{"formula": "Pb5S3Se2", "sg": "Immm", "xc": "DFT (PBE)", "average volume per atom [A^3/atom]": 28}
{"formula": "tetragonal Mo₂W₂Ta", "sg": "I4/mmm", "xc": "EAM (force field)", "G_Hill [GPa]": 121.2, "aggregate Young's modulus Y (VRH) [GPa]": 316.1, "C11 [GPa]": 423.5, "C12 [GPa]": 189.7, "C13 [GPa]": 190.9, "C33 [GPa]": 428.8}